First-principles data

## Si: silicon with 1 C, 1 F and 1 H added, and 2 Si removed, structure 46ac19
PBEsol results
energy from the start: -0.74 eV